Computed values

TASK run on defect complex of an oxygen vacancy and an added nitrogen atom near the a-SiO2/a-InGaZnO4 heterointerface, within non-crystalline InGaZnO4, 1.2 Å from interface no. 2 (remark: one site in one model; one charge is only metastable; the defect moves or rebonds away from this site; includes a wider rearrangement of the stack; an unsure charge correction; its depth differs with its charge; the same calculation in HSE06 missed its lab check) finished: +4/+3 trap level above the valence band edge of amorphous InGaZnO4 = 3.55 eV